DFT results

1. GaSb (F-43m, No. 216), γ-line for a rigid shift of 1/2[1-10] on the (111) plane, in the shuffle set, under 2% tensile biaxial strain in the plane: HSE06 on r2SCAN geometries (remark: not checked against measurements; the cell has little or no gap) unstable stacking fault energy (also relaxed sideways) 1044 mJ/m²
2. an isolated pair of neutral Na and Sb atoms, lowest electronic state found, head-on collision, by centre-of-mass energy: scalar-relativistic LDA (remark: not checked against measurements) distance of closest approach (at 1 eV) 2.055 Å, distance of closest approach (at 3 eV) 1.878 Å, distance of closest approach (at 10 eV) 1.565 Å, distance of closest approach (at 30 eV) 1.268 Å, distance of closest approach (at 100 eV) 0.990 Å, distance of closest approach (at 300 eV) 0.752 Å
3. O-site vacancy in an amorphous InGaZnO4 model cooled at 270 K/ps, mean over samples: HSE06 + transition-state theory with r2SCAN prefactors (remark: a learned potential made the glass; not checked against measurements) activation energy of the defect's diffusivity (charge +2, 100 to 400 °C) 1.45 eV
4. ZrO2 (polar orthorhombic Pca2₁) doped with In on 12.5% of the cation sublattice and charge-balanced by vacancies on 3.12% of O sites, stress-free, one quasi-random Zr28In4O62 cell, uniform polarization reversal with the polar and spacer layers swapping roles: DFT (LDA) (remark: the same calculation in r2SCAN+rVV10 missed its lab check; real films switch at far lower fields) intrinsic coercive field from the path's steepest slope (forward) 8.1 MV/cm, intrinsic coercive field from the path's steepest slope (backward) 6.1 MV/cm